First-principles data

According to rev-vdW-DF2//r2SCAN+rVV10, the reaction Sc* + 3 F* + 3 CH3SH(g) → Sc vacancy + Sc(SCH3)3(g) + 3 HF(g) at a top Sc atom (originally bonded to 5 F) on ScF3(100), fivefold site (in-plane supercell area: 1.62 nm2) (remark: r2SCAN+rVV10 missed its lab check on which materials etch; includes a rearrangement of the surface; the vacancy's form may be peculiar to r2SCAN+rVV10) has a total reaction energy per atom removed of 7.89 eV.
According to ωB97X-D3(BJ), gaseous Y(NH2)(NEtMe)2 (name: amidobis(ethylmethylamido)yttrium) has a ZPE of 6.646 eV.
According to PBEsol, potassium-substituted perovskite CaTiO3 with 1 O vacancy, 2 K for Ca per 8 formula units (most stable configuration found, stress-free, Pm symmetry, pseudocubic setting (a ≤ b ≤ c)) (remark: not checked against measurements; the perovskite cell's tilts and polarity may come from its cation order; the cell is polar, so this may be a frozen ferroelectric's response; includes local shifts around the defects) has a polarization estimated from nominal ionic charges of 14.3 μC cm⁻².
According to RPBE on r2SCAN geometries, Pt diffusing interstitially in trigonal ditantalum carbide [#164] (remark: not checked against measurements; a lower path may be missing) has a migration barrier within the (001) plane of 3.50 eV, an upper limit on the migration energy for diffusion in all three dimensions of 3.65 eV and a dissolution energy of Pt at the rate-limiting saddle point (reference: bulk platinum) of 8.52 eV.